Crystal  Case  Functional  Remark  E_bind (neutral defects, positive if bound) [eV]
monoclinic ZrO2  Sr atom occupying a Zr lattice site adjacent to a Cl atom occupying an O lattice site  HSE06 hybrid DFT  the host may rearrange around Sr_Zr(0)  4.13